Calculated properties

Q: What does DFT (r2SCAN) give for Sr2CmSbO6 (space group P21/c)?
A: The m_e* along b is 0.40 mₑ, the m_e* at 2° from a is 0.41 mₑ and the electron effective mass at 2° from c* is 0.46 mₑ.

Task: estimate the r²SCAN+rVV10 result for dihydrogen sulfide (H2S) (space group I41/acd).
Answer: effective mass of electrons in the (001) plane 0.85 mₑ and electron effective mass along [001] 0.54 mₑ

Q: What does r²SCAN+rVV10 give for ZnMnTe2 (space group P-4m2)?
A: The effective mass of electrons in the (001) plane is 0.92 mₑ and the electron effective mass along [001] is 0.45 mₑ.

Q: What does r²SCAN+U give for CsUNb2O8 (space group P-3m1)?
A: The effective mass of electrons in the (001) plane is 1.2 mₑ.

Task: estimate the r²SCAN+rVV10 result for Sr6N3I2Cl (space group P-3m1).
Answer: effective mass of electrons in the (001) plane 0.51 mₑ and electron effective mass along [001] 0.66 mₑ

Q: What does r²SCAN+rVV10 give for P3N3Br3F3 (space group Cmc21)?
A: The effective electron mass in the a direction is 1.1 mₑ, the electron effective mass along [001] is 1.2 mₑ and the m_e* along b is 1.2 mₑ.

Q: What does DFT (r2SCAN) give for ZnCm2(SO4)2(TeO3)2 (space group P-1)?
A: The effective mass m_n* for electrons 2° away from [11−1] is 3.5 mₑ and the m_e* at 21° from a is 14 mₑ.

Task: estimate the r²SCAN+rVV10 result for KYSiSe4 (space group P21).
Answer: m_e* along b 0.65 mₑ, m_e* at 3° from a 1.1 mₑ and electron effective mass at 3° from c* 17 mₑ

Task: estimate the DFT (r2SCAN) result for FrRbSnO3 (space group C2/c).
Answer: m_e* (3° from [001]) 0.32 mₑ, m_e* along b 0.37 mₑ and electron effective mass m* along a direction tilted 3° from the reciprocal axis a* 0.42 mₑ

Task: estimate the r²SCAN+U result for MgCrV(PO4)2(OH)2 (space group P-1).
Answer: m_e* along b 1.4 mₑ

Q: What does r²SCAN+rVV10 give for C11H18O3S2 (space group P21)?
A: The m_e* along b is 1.6 mₑ, the electron effective mass m* along a direction tilted 2° from the reciprocal axis a* is 1.9 mₑ and the m_e* (2° from [001]) is 2.3 mₑ.

Q: What does r²SCAN+rVV10 give for Ba8Sb4OF2 (space group I4/mmm)?
A: The effective mass of electrons in the (001) plane is 0.40 mₑ.